1. TiMnIrSn [No. 216], at T = 300 K: r2SCAN phonon frequency at which cumulative κ_lat reaches 50% of the total 40 cm-1, phonon frequency at which cumulative κ_lat reaches 90% of the total 124 cm-1
2. FeGaTeO6 [P-31c], at 600 K: r2SCAN+U phonon frequency at which cumulative κ_lat reaches 50% of the total 80 cm-1, phonon frequency at which cumulative κ_lat reaches 90% of the total 263 cm-1
3. CaSnS2F [No. 129], at T = 600 K: r2SCAN+rVV10 phonon frequency at which cumulative κ_lat reaches 50% of the total 86 cm-1, phonon frequency at which cumulative κ_lat reaches 90% of the total 218 cm-1
4. In2SnSe [No. 122], at T = 600 K: r2SCAN+rVV10 phonon frequency at which cumulative κ_lat reaches 50% of the total 25 cm-1, phonon frequency at which cumulative κ_lat reaches 90% of the total 72 cm-1
5. wolframite-type gallium tantalate, at T = 300 K: r2SCAN phonon frequency at which cumulative κ_lat reaches 50% of the total 72 cm-1, phonon frequency at which cumulative κ_lat reaches 90% of the total 280 cm-1
6. Sr3Si2As4 [C2/c], at 300 K: r2SCAN+rVV10 phonon frequency at which cumulative κ_lat reaches 50% of the total 48 cm-1, phonon frequency at which cumulative κ_lat reaches 90% of the total 115 cm-1
7. Fe6Ge5 [No. 12], at T = 600 K: r2SCAN phonon frequency at which cumulative κ_lat reaches 50% of the total 59 cm-1, phonon frequency at which cumulative κ_lat reaches 90% of the total 178 cm-1
8. NiCrO(PO4) [C2/c], at 600 K: r2SCAN+U phonon frequency at which cumulative κ_lat reaches 50% of the total 94 cm-1, phonon frequency at which cumulative κ_lat reaches 90% of the total 261 cm-1
9. Lu2O2S [P-3m1], at 600 K: r2SCAN phonon frequency at which cumulative κ_lat reaches 50% of the total 69 cm-1, phonon frequency at which cumulative κ_lat reaches 90% of the total 155 cm-1
10. orthorhombic Ca3AsN, at T = 300 K: r2SCAN phonon frequency at which cumulative κ_lat reaches 50% of the total 108 cm-1, phonon frequency at which cumulative κ_lat reaches 90% of the total 389 cm-1
11. BaSm2S4 [No. 62], at T = 600 K: r2SCAN+rVV10 phonon frequency at which cumulative κ_lat reaches 50% of the total 42 cm-1, phonon frequency at which cumulative κ_lat reaches 90% of the total 101 cm-1
12. Pt2Al3 [P-3m1], at 300 K: r2SCAN phonon frequency at which cumulative κ_lat reaches 50% of the total 59 cm-1, phonon frequency at which cumulative κ_lat reaches 90% of the total 110 cm-1
13. B20 cobalt monosilicide [No. 198], at T = 600 K: r2SCAN phonon frequency at which cumulative κ_lat reaches 50% of the total 127 cm-1, phonon frequency at which cumulative κ_lat reaches 90% of the total 247 cm-1
14. Ba2Nb5O9 [No. 123], at T = 300 K: r2SCAN phonon frequency at which cumulative κ_lat reaches 50% of the total 90 cm-1, phonon frequency at which cumulative κ_lat reaches 90% of the total 328 cm-1
15. CaMg2AsP [No. 156], at T = 300 K: r2SCAN phonon frequency at which cumulative κ_lat reaches 50% of the total 83 cm-1, phonon frequency at which cumulative κ_lat reaches 90% of the total 157 cm-1
16. PdCr2O6 [Pnnm], at 600 K: r2SCAN+U phonon frequency at which cumulative κ_lat reaches 50% of the total 93 cm-1, phonon frequency at which cumulative κ_lat reaches 90% of the total 238 cm-1
17. CaMg2Ti2O7 [Cmc21], at 300 K: r2SCAN phonon frequency at which cumulative κ_lat reaches 50% of the total 80 cm-1, phonon frequency at which cumulative κ_lat reaches 90% of the total 252 cm-1
18. Gd3Bi5O12 [No. 217], at T = 300 K: r2SCAN phonon frequency at which cumulative κ_lat reaches 50% of the total 31 cm-1, phonon frequency at which cumulative κ_lat reaches 90% of the total 103 cm-1
19. Na2Si2O5 [P21/c], at 600 K: r2SCAN phonon frequency at which cumulative κ_lat reaches 50% of the total 73 cm-1, phonon frequency at which cumulative κ_lat reaches 90% of the total 614 cm-1
20. O1-NiO2 [P-3m1], at 300 K: r2SCAN+U+rVV10 phonon frequency at which cumulative κ_lat reaches 50% of the total 170 cm-1, phonon frequency at which cumulative κ_lat reaches 90% of the total 320 cm-1
21. Ti7TaN8 [Fm-3m], at 600 K: r2SCAN phonon frequency at which cumulative κ_lat reaches 50% of the total 108 cm-1, phonon frequency at which cumulative κ_lat reaches 90% of the total 218 cm-1
22. ZnCr2Se2S2 [No. 216], at T = 300 K: r2SCAN phonon frequency at which cumulative κ_lat reaches 50% of the total 44 cm-1, phonon frequency at which cumulative κ_lat reaches 90% of the total 91 cm-1
23. 2H-SnS2 [P-3m1], at 600 K: r2SCAN+rVV10 phonon frequency at which cumulative κ_lat reaches 50% of the total 56 cm-1, phonon frequency at which cumulative κ_lat reaches 90% of the total 139 cm-1
24. hafnia (HfO2) [No. 61], at T = 300 K: r2SCAN phonon frequency at which cumulative κ_lat reaches 50% of the total 76 cm-1, phonon frequency at which cumulative κ_lat reaches 90% of the total 254 cm-1